{"compound": "triclinic MgAgInSe2S", "space_group": "P1, triclinic", "system": "P1 order with 56% unlike pairs", "method": "r2SCAN", "relative energy vs. Cm ordering [meV/atom]": -13.95}
{"compound": "triclinic SrVSbO6", "space_group": "P-1, triclinic", "system": "P-1 order with 67% unlike pairs", "method": "SCAN+rVV10", "remark": "doubtful: it includes the strain energy of another functional's geometry", "relative energy vs. Cm ordering [meV/atom]": -2.716}
{"compound": "triclinic InAl4AsPSb3", "space_group": "P1, triclinic", "system": "P1 order with 80% unlike pairs", "method": "PBEsol", "relative energy vs. Cm ordering [meV/atom]": -0.670}
{"compound": "triclinic K2SrZn2Se3S", "space_group": "P1, triclinic", "system": "P1 order with 41% unlike pairs", "method": "HSE06", "relative energy vs. Cm ordering [meV/atom]": -5.310}
{"compound": "triclinic Sc4AsTeSe3", "space_group": "P-1, triclinic", "system": "P-1 order with 44% unlike pairs", "method": "HSE06", "remark": "doubtful: it includes the strain energy of another functional's geometry", "relative energy vs. Cm ordering [meV/atom]": -8.026}
{"compound": "triclinic Pd-Au-Ag-Hg compound Pd2Au5AgHg", "space_group": "P-1, triclinic", "system": "P-1 order with 100% unlike pairs", "method": "LDA", "remark": "doubtful: it includes the strain energy of another functional's geometry", "relative energy vs. Cm ordering [meV/atom]": -0.934}
{"compound": "monoclinic In4AlP3SbAs", "space_group": "Cm, monoclinic", "system": "P1 order with 67% unlike pairs", "method": "vdW-DF2", "remark": "doubtful: it includes the strain energy of another functional's geometry", "relative energy vs. Cm ordering [meV/atom]": 3.384}
{"compound": "monoclinic Sc2AlNbO7 (scandium aluminum niobium oxide)", "space_group": "C2/m, monoclinic", "system": "C2/m order with 100% unlike pairs", "method": "AM05", "remark": "doubtful: it includes the strain energy of another functional's geometry", "relative energy vs. Cm ordering [meV/atom]": 7.854}
{"compound": "HfZr3Si8", "space_group": "P-1", "method": "r2SCAN+D3(BJ)-ATM", "remark": "doubtful: it includes the strain energy of another functional's geometry", "relative energy vs. Cm ordering [meV/atom]": 0.121}
{"compound": "Sn3Hg3Se2Te4", "space_group": "C2/m", "system": "C2/m order with 50% unlike pairs", "method": "vdW-DF-C09", "remark": "doubtful: it includes the strain energy of another functional's geometry", "relative energy vs. Cm ordering [meV/atom]": 6.589}
{"compound": "monoclinic MgZnS2 (magnesium zinc sulfide)", "space_group": "Cc, monoclinic", "method": "PET-OMAD-S (machine-learned potential)", "relative energy vs. Cm ordering [meV/atom]": 0.055}
{"compound": "triclinic NbMoWPt2Si6", "space_group": "P1, triclinic", "system": "P1 order with 0% unlike pairs", "method": "PET-MAD-S 1.6 (machine-learned potential)", "relative energy vs. Cm ordering [meV/atom]": -15.27}
{"compound": "triclinic Sn2BiSbTe5", "space_group": "P1, triclinic", "system": "P1 order with 67% unlike pairs", "method": "LDA", "remark": "doubtful: it includes the strain energy of another functional's geometry", "relative energy vs. Cm ordering [meV/atom]": -0.854}
{"compound": "orthorhombic Al2Ga2N2PAs", "space_group": "Amm2, orthorhombic", "system": "Amm2 order with 50% unlike pairs", "method": "WC", "remark": "doubtful: it includes the strain energy of another functional's geometry", "relative energy vs. Cm ordering [meV/atom]": 2.138}
{"compound": "orthorhombic K2CdGeSe3S", "space_group": "Cmc21, orthorhombic", "method": "LDA", "remark": "doubtful: it includes the strain energy of another functional's geometry", "relative energy vs. Cm ordering [meV/atom]": -0.918}
{"compound": "triclinic La-Pd-Rh compound La4Pd3Rh", "space_group": "P-1, triclinic", "system": "P1 order with 50% unlike pairs", "method": "HSE06", "remark": "doubtful: it includes the strain energy of another functional's geometry", "relative energy vs. Cm ordering [meV/atom]": -1.976}